Calculated properties

| Crystal | Symmetry | Case | Theory | Result |
|---|---|---|---|---|
| MgSc | Pm-3m | on the lattice of MgAg | GGA-PBEsol | average nearest-neighbour interatomic distance 2.843 Å; avg. NN distance at the Sc site (8 neighbors) 2.843 Å |
| B2 TiOs | Pm-3m | - | LDA | D(E) averaged from about 0.2 eV below to about 0.2 eV above E_F 0.220 states/eV per atom |
| LuNi2Sn | Fm-3m | on the lattice of LiNi2Sn | GGA-PBEsol | D(E) averaged from about 0.2 eV below to about 0.2 eV above E_F 0.566 states/eV per atom; mean carrier speed at the Fermi energy 3.868 10⁵ m/s; maximum site-projected spin moment 0.000 μB |
| AsInNSb | P3m1, trigonal | same cell size and shape as InGaNAs | LDA | D(E) averaged from about 0.2 eV below to about 0.2 eV above E_F 0.351 states/eV per atom |